Computed values

reaction H2* + Cl* → HCl* + H* on Rh(111) precovered with 6.0 I per nm², 1.01 nm² cell by RPBE//rev-vdW-DF2 (remark: DFT didn't follow the whole path; it binds differently on the clean surface; the clean surface's value is doubtful) => transition-state destabilization relative to the clean surface, both energies referenced to the gas (positive = less stable) 0.80 eV
the reaction Ir(EtCp)(cod)* → Ir(cyclo[C(CHCH3)CHCHCHCH])(cod)* + H* on Ir(111) precovered with 1.2 (EtCp) per nm², 1.61 nm² cell, cod: 1,5-cyclooctadiene by RPBE//rev-vdW-DF2 (remark: the barrier may be too high, as the path starts above the reactants' lowest state; it binds differently on the clean surface) => transition-state destabilization relative to the clean surface, both energies referenced to the gas (positive = less stable) 0.61 eV